First-principles data

We ran r2SCAN on a carbon dopant on an oxygen site adjacent to the oxygen vacancy (C_O–V_O) in m-HfO₂ (charge state +4, on 4-fold and 3-fold coordinated O sites, C1 symmetry) and found that its average C–O bond length over 2 bonds to the defect C is 1.502 angstrom and its net integrated spin magnetization is 0 μB.